DFT results

Calculations on the recoil ejection of SiF(NH2) from the surface of β-Si3N4 (0001) face with 6.0 NH2 and 6.0 NH per nm², with HF then added at 0.7 per nm² (kick along the outward normal to the group SiF(NH2) as a whole, which has 2 Si-N bonds to the surface and whose Si lies 1.57 Å below the highest atom, 1.50 nm² cell at 0 K, one trajectory after a recoil of 13.35 eV) with r²SCAN molecular dynamics (remark: may be off, as the trajectory didn't conserve energy well) yield a potential energy gained by the system at time 8.34 fs of 2.01 eV, a potential energy gained by the system at time 17.97 fs of 4.58 eV, a potential energy gained by the system at time 30.47 fs of 7.06 eV, a potential energy gained by the system at time 49.58 fs of 9.45 eV, a potential energy gained by the system at time 79.58 fs of 9.49 eV and a potential energy gained by the system at time 126.02 fs of 7.68 eV.
Calculations on one impact of a neutral 50 eV Ar atom on tetragonal α-cristobalite SiO2(101) with single silanols (4.9 per square nanometre) and 2.5 added HCl per square nanometre (incident along the normal, on a line that passes 1.64 Å from O 0.3 Å below the top and 1.97 Å from H at the top, slab at 0 K, depths below the host's highest atom, negative above it) with r²SCAN molecular dynamics (remark: one trajectory, not a mean) yield a potential energy gained by the system at time 437.8 fs of 16.91 eV.
With r²SCAN molecular dynamics, we obtain for the recoil ejection of OH from the surface of hydroxylated α-Al2O3(0001), with 5.1 terminal OH and 5.1 bridging OH per nm² (kick along the outward normal to the group OH as a whole, which has 1 O-Al bond to the surface and whose O lies 0.61 Å below the highest atom, 1.37 nm² cell at 0 K, one trajectory after a recoil of 6.835 eV) a potential energy gained by the system at time 6.39 fs of 1.68 eV, a potential energy gained by the system at time 14.08 fs of 3.40 eV, a potential energy gained by the system at time 23.03 fs of 4.64 eV, a potential energy gained by the system at time 36.53 fs of 5.58 eV and a potential energy gained by the system at time 51.53 fs of 5.94 eV.
Calculations on the recoil ejection of SiI from the surface of I-modified (100) Si (2×1 reconstruction, starting termination of one H per dimer atom, 3.4 I-for-H substitutions per nm²) (kick along the outward normal to the group SiI as a whole, which has 3 Si-Si bonds to the surface and whose Si lies 2.27 Å below the highest atom, 1.18 nm² cell at 0 K, one trajectory after a recoil of 31.27 eV) with r²SCAN molecular dynamics yield a potential energy gained by the system at time 62.62 fs of 7.91 eV, a potential energy gained by the system at time 72.15 fs of 8.68 eV and a potential energy gained by the system at time 140.83 fs of 10.06 eV.